- trigonal Ti3TaAl2N2 (titanium tantalum aluminum nitride) [P3m1, no. 156]: HSE density of states within about 0.4 eV of the Fermi level 0.326 states/eV per atom
- orthorhombic Sr2Mn4Si3Ge [Amm2, no. 38]: optB86b-vdW density of states within about 0.4 eV of the Fermi level 0.884 states/eV per atom, spin polarisation near the Fermi level -15.67 %
- HfWSi [Pnma], Sb substituting for Si, 1 in 8: GGA-PBEsol density of states within about 0.4 eV of the Fermi level 0.449 states/eV per atom
- rhombohedral PtSe (platinum selenide) [R-3m, no. 166]: rev-vdW-DF2 density of states within about 0.4 eV of the Fermi level 0.536 states/eV per atom
- Hf2ZrNbS8 [Pm], neutral S interstitial, 24-atom cell: TASK density of states within about 0.4 eV of the Fermi level 0.098 states/eV per atom
- orthorhombic LaYCo2 intermetallic [Amm2, no. 38], Y_La[0], supercell size: 28 atoms: r²SCAN density of states within about 0.4 eV of the Fermi level 1.122 states/eV per atom
- Nb5V3C3N5 [P3m1]: LDA density of states within about 0.4 eV of the Fermi level 0.524 states/eV per atom
- trigonal MoRuIrO6 (molybdenum ruthenium iridium oxide) [P3m1, no. 156]: MS-PBEl density of states within about 0.4 eV of the Fermi level 0.267 states/eV per atom, spin polarisation near the Fermi level -3.00 %, largest spin moment on one atom 1.733 μB
- fluorite-type CoSi2 [Fm-3m], Ge substituting for Co, 1 in 8: LDA density of states within about 0.4 eV of the Fermi level 0.238 states/eV per atom
- HfTiS2Se2 [P2/m]: rev-vdW-DF2 density of states within about 0.4 eV of the Fermi level 0.239 states/eV per atom
- skutterudite BaRu4Sb12: optPBE-vdW density of states within about 0.4 eV of the Fermi level 0.629 states/eV per atom
- CaLa3Se4 [Pm-3m], neutral Ca-on-Se antisite (next to 6 La), 32-atom cell: HISS density of states within about 0.4 eV of the Fermi level 0.355 states/eV per atom
- cubic BaAuGa intermetallic [P2_13, no. 198]: GGA-PBEsol density of states within about 0.4 eV of the Fermi level 0.417 states/eV per atom
- γ2-Mn5Al8 [R3m], Mo substituting for Mn (next to 7 Al and 5 Mn), 1 in 10: MGGAC density of states within about 0.4 eV of the Fermi level 0.460 states/eV per atom, spin polarisation near the Fermi level -22.04 %, net spin moment of the cell 27.89 μB, largest spin moment on one atom 3.408 μB
- tetragonal SnSi2As4 [P-42m, no. 111], V_As[0], supercell size: 28 atoms: GGA-PBEsol density of states within about 0.4 eV of the Fermi level 0.230 states/eV per atom
- trigonal LaInAl intermetallic [P31m, no. 157], V_In[0], supercell size: 27 atoms: GGA-PBEsol density of states within about 0.4 eV of the Fermi level 0.684 states/eV per atom
- Ti4Ta4C7N [I-42m], middle pair: r2SCAN+SOC density of states within about 0.4 eV of the Fermi level 0.294 states/eV per atom
- hexagonal Fe3Si (iron silicide) [P6_3/mmc, no. 194], In_Si, 16.7% In doping: GGA-PBEsol density of states within about 0.4 eV of the Fermi level 0.973 states/eV per atom, spin polarisation near the Fermi level -16.08 %, net spin moment of the cell 34.9 μB, largest spin moment on one atom 2.016 μB
- orthorhombic Ba2PdZn4Ge3 (barium palladium zinc germanide) [C222, no. 21], Al_Zn (site 3 of 3), 1-in-12 replacement: GGA-PBEsol density of states within about 0.4 eV of the Fermi level 0.308 states/eV per atom
- monoclinic Ag4Al5 intermetallic [C2/m, no. 12]: GGA-PBEsol density of states within about 0.4 eV of the Fermi level 0.324 states/eV per atom
- Ta3In [Pm-3n], neutral In-on-Ta antisite, 32-atom cell: GGA-PBEsol density of states within about 0.4 eV of the Fermi level 1.005 states/eV per atom
- orthorhombic La2Cu3AuAs4 (lanthanum copper gold arsenide) [C222, no. 21], Mn_Cu (4-fold site), 1-in-9 replacement: r²SCAN density of states within about 0.4 eV of the Fermi level 0.277 states/eV per atom, spin polarisation near the Fermi level -21.66 %, net spin moment of the cell 4.436 μB, largest spin moment on one atom 4.089 μB
- La3PdCu3 [Imm2]: HSE density of states within about 0.4 eV of the Fermi level 0.666 states/eV per atom
- tetragonal Mg3HfZr12 intermetallic [P4/mmm, no. 123], V_Zr[0] (site 4 of 5), supercell size: 32 atoms: HSE density of states within about 0.4 eV of the Fermi level 0.932 states/eV per atom
- LaPdSn [Pnma]: SOGGA density of states within about 0.4 eV of the Fermi level 0.711 states/eV per atom
- tetragonal YRu2Ge2 (yttrium ruthenium germanide) [I4/mmm, no. 139], Sb_Ge, 1-in-10 replacement: GGA-PBEsol density of states within about 0.4 eV of the Fermi level 0.536 states/eV per atom
- trigonal PdTe2 (palladium telluride) [P-3m1, no. 164], Cu_Pd, 1-in-9 replacement: HISS density of states within about 0.4 eV of the Fermi level 0.361 states/eV per atom
- rhombohedral MgAg3Ga3 intermetallic [R-3, no. 148], V_Ag[0], supercell size: 28 atoms: r2SCAN+D4 density of states within about 0.4 eV of the Fermi level 0.255 states/eV per atom
- tetragonal Y2Rh3GaGe4 (yttrium rhodium gallium germanide) [P-4m2, no. 115], In_Ga, 1-in-4 replacement: HISS density of states within about 0.4 eV of the Fermi level 0.329 states/eV per atom
- Ta2Pd9Zn [P4/mmm], Ti substituting for Ta, 1 in 8: optB88-vdW (remark: doubtful) density of states within about 0.4 eV of the Fermi level 0.259 states/eV per atom
- tetragonal YPdAuAg intermetallic [I-4m2, no. 119], Y_Ag[0], supercell size: 32 atoms: r²SCAN density of states within about 0.4 eV of the Fermi level 0.454 states/eV per atom
- MnPd12Au3 [P4/mmm]: r2SCAN+rVV10 density of states within about 0.4 eV of the Fermi level 1.030 states/eV per atom, largest spin moment on one atom 4.269 μB